{"formula": "free-standing 2H-MoS2 monolayer with Bi at the S site", "xc": "r2SCAN+rVV10", "remark": "a lower bound, as the guest's own compounds aren't counted; not checked against measurements", "formation energy when neutral (Mo-rich, with Bi from solid Bi) [eV]": 1.21, "formation energy when neutral (S-rich, with Bi from solid Bi) [eV]": 2.60}
{"formula": "Cl substituting for S in an isolated 2H-WS2 monolayer biaxially stretched by 4%", "xc": "HSE06", "remark": "depends on the cell's size; not checked against measurements", "formation energy when neutral (from Cl2 gas and α-S) [eV]": 1.53}
{"formula": "free-standing 2H-WSe2 monolayer with Zr at the W site", "xc": "r2SCAN+rVV10", "remark": "a lower bound, as the guest's own compounds aren't counted; not checked against measurements", "formation energy when neutral (W-rich, with Zr from hcp Zr) [eV]": -1.19, "formation energy when neutral (Se-rich, with Zr from hcp Zr) [eV]": -2.81}